DFT results

EAM (force field) gives rhombohedral Co$_2$Pt$_3$Ni$_2$ in R3m, #160 a V/N of 12.7 A^3/atom.
GGA-PBEsol gives Sr4NbSb3O14 in Cm (-1% biaxial strain in the (001) plane) a V/N of 13.8 A^3/atom.
PET-OMat-S (machine-learned potential) gives monoclinic LaV$_2$O$_6$ in C2/m, #12 (-1.5% biaxial strain in the (010) plane) a V/N of 15.9 A^3/atom.
r2SCAN meta-GGA gives trigonal AgCuAu$_3$Sn$_3$ in P3m1, #156 (+3% biaxial strain in the (10-10) plane) a V/N of 21.4 A^3/atom.